DFT results

- trigonal Ta2TiCo9 (space group P-3m1, trigonal), (0001) in-plane biaxial strain of -3%: HSE06 near-Fermi-level density of states (DOS, window half-width ≈ 0.4 eV) 0.265 states/eV per atom, strain energy 42.38 meV/atom, direction-averaged in-plane stress σip (positive for tension) -21.23 GPa
- hexagonal ZrNbRuN3 (space group P6322, hexagonal): HSE06 near-Fermi-level density of states (DOS, window half-width ≈ 0.4 eV) 0.422 states/eV per atom
- tetragonal Fe3N2 (space group I4/mmm, tetragonal), uniaxial strain ε = -0.75% along [100]: HSE06 (remark: not the ground state) near-Fermi-level density of states (DOS, window half-width ≈ 0.4 eV) 0.325 states/eV per atom, largest atomic spin magnetic moment 3.765 Bohr magnetons, strain energy 0.515 meV/atom, σ (uniaxial, tension positive) -2.146 GPa
- Ba4Co2Ag2CN (space group I4/mmm): TM near-Fermi-level density of states (DOS, window half-width ≈ 0.4 eV) 0.548 states/eV per atom
- Lu4Pt4AlGa (space group C2/m): MS-B86bl near-Fermi-level density of states (DOS, window half-width ≈ 0.4 eV) 0.591 states/eV per atom
- tetragonal Nb2Ni4Al3Ge3 (space group I4/mmm, tetragonal), pressure: 5 GPa: PBEsol near-Fermi-level density of states (DOS, window half-width ≈ 0.4 eV) 0.359 states/eV per atom
- Fe3Ni5 (space group P2/m): r2SCAN near-Fermi-level density of states (DOS, window half-width ≈ 0.4 eV) 0.727 states/eV per atom, spin polarization near the Fermi level -62.48 %, highest phonon frequency at q = 0 for the cell used in the calculation 291.7 1/cm, largest atomic spin magnetic moment 3.075 Bohr magnetons
- orthorhombic YTi2Ir2 (space group Fmmm, orthorhombic): HSE06 near-Fermi-level density of states (DOS, window half-width ≈ 0.4 eV) 0.714 states/eV per atom
- α-Cr: vdW-DF3-opt2 near-Fermi-level density of states (DOS, window half-width ≈ 0.4 eV) 0.748 states/eV per atom
- tetragonal Mo8Al3B (space group P422, tetragonal): PBEsol near-Fermi-level density of states (DOS, window half-width ≈ 0.4 eV) 0.702 states/eV per atom, G_Hill 110.7 GPa, VRH Young's modulus 285.1 GPa, C11 341.3 GPa, C12 185.2 GPa, C13 151.8 GPa
- ZrTa2Rh9 (space group P-3m1), +2% uniaxial strain along [11-20]: r2SCAN near-Fermi-level density of states (DOS, window half-width ≈ 0.4 eV) 0.648 states/eV per atom, strain energy 6.843 meV/atom, σ (uniaxial, tension positive) 7.236 GPa
- tetragonal NbTaC2 (space group P4mm, tetragonal): HSE06 near-Fermi-level density of states (DOS, window half-width ≈ 0.4 eV) 0.255 states/eV per atom
- hexagonal Hf5TiS6 (space group P-62m, hexagonal): r2SCAN-L near-Fermi-level density of states (DOS, window half-width ≈ 0.4 eV) 0.147 states/eV per atom
- orthorhombic Mg2LaScMn4Al2 (space group C222, orthorhombic): AM05 near-Fermi-level density of states (DOS, window half-width ≈ 0.4 eV) 1.004 states/eV per atom, spin polarization near the Fermi level 16.42 %, largest atomic spin magnetic moment 0.987 Bohr magnetons
- orthorhombic TaVNbRu (space group Imma, orthorhombic): r2SCAN near-Fermi-level density of states (DOS, window half-width ≈ 0.4 eV) 0.602 states/eV per atom, highest phonon frequency at q = 0 for the cell used in the calculation 285.8 1/cm, E_mix (ref. Ta2NbRu and V2NbRu, both P4/mmm) 42.83 meV/atom
- Cd3FeCu2O6 (space group C2/m): LDA+SOC near-Fermi-level density of states (DOS, window half-width ≈ 0.4 eV) 0.312 states/eV per atom, largest atomic spin magnetic moment 2.614 Bohr magnetons, magnitude of the largest atomic orbital magnetic moment 0.083 Bohr magnetons
- HfNi2Cu3 (space group Cmmm): PBEsol near-Fermi-level density of states (DOS, window half-width ≈ 0.4 eV) 0.553 states/eV per atom, highest phonon frequency at q = 0 for the cell used in the calculation 378.5 1/cm
- monoclinic La3YSc2Se3S3 (space group Cm, monoclinic), using the La3YLu2Se3S3 cell parameters: r2SCAN+SOC near-Fermi-level density of states (DOS, window half-width ≈ 0.4 eV) 0.487 states/eV per atom
- Y3SnSb4 (space group Pm-3m): r2SCAN+rVV10 near-Fermi-level density of states (DOS, window half-width ≈ 0.4 eV) 0.281 states/eV per atom
- Pd2Si (space group P4/nmm): PBEsol near-Fermi-level density of states (DOS, window half-width ≈ 0.4 eV) 0.177 states/eV per atom
- monoclinic GaSnSe (space group C2/m, monoclinic): MS-PBEl near-Fermi-level density of states (DOS, window half-width ≈ 0.4 eV) 0.264 states/eV per atom
- hexagonal Ta2NbN3 (space group P-62c, hexagonal): LAK near-Fermi-level density of states (DOS, window half-width ≈ 0.4 eV) 0.094 states/eV per atom
- orthorhombic SrZn2AlGe (space group Fmm2, orthorhombic): HSEsol near-Fermi-level density of states (DOS, window half-width ≈ 0.4 eV) 0.190 states/eV per atom
- monoclinic ZrScAg2Ga2 (space group C2/m, monoclinic): LDA near-Fermi-level density of states (DOS, window half-width ≈ 0.4 eV) 0.697 states/eV per atom
- ScCoPtAg (space group Pmmm): optB88-vdW+SOC near-Fermi-level density of states (DOS, window half-width ≈ 0.4 eV) 0.814 states/eV per atom, largest atomic spin magnetic moment 0.924 Bohr magnetons, magnitude of the largest atomic orbital magnetic moment 0.042 Bohr magnetons
- monoclinic LaYRh2 (space group Pm, monoclinic): HSE06 near-Fermi-level density of states (DOS, window half-width ≈ 0.4 eV) 0.326 states/eV per atom, highest phonon frequency at q = 0 for the cell used in the calculation 151.2 1/cm, E_mix (ref. LaRh and YRh, both Cmcm) 8.411 meV/atom
- tetragonal MoRu2Si (space group P4/mmm, tetragonal): MS-PBEl near-Fermi-level density of states (DOS, window half-width ≈ 0.4 eV) 0.564 states/eV per atom
- trigonal HfNbN2 (space group P-3m1, trigonal), (2+2) SL: rMGGAC near-Fermi-level density of states (DOS, window half-width ≈ 0.4 eV) 0.232 states/eV per atom
- tetragonal TaZr2C3 (space group P4/nmm, tetragonal): LDA near-Fermi-level density of states (DOS, window half-width ≈ 0.4 eV) 0.242 states/eV per atom
- hexagonal Ti6HfSiC4 (space group P-6m2, hexagonal): LDA near-Fermi-level density of states (DOS, window half-width ≈ 0.4 eV) 0.445 states/eV per atom
- orthorhombic La2CuPtAu2Ge4 (space group C222, orthorhombic): TM near-Fermi-level density of states (DOS, window half-width ≈ 0.4 eV) 0.345 states/eV per atom
- trigonal Sn2ReMoS8 (space group P3m1, trigonal): LDA near-Fermi-level density of states (DOS, window half-width ≈ 0.4 eV) 0.238 states/eV per atom